Formula & Case & Functional & Remark & Axial hyperfine parameter b for platinum-195 (defined by A∥ = a + 2b) [MHz] \\
\hline
diamond cubic elemental silicon & Pt interstitial, charge +1, spin 1/2, about C2h symmetry, nucleus: Pt with 6 Si at 2.38 to 2.43 Å, part of the defect, 2.38 Å from the atom with the most spin & HSE06 & transition-metal guests' couplings missed their lab check; probably depends on the cell's size; the orbital term is left out, and may be large & -32.0 \\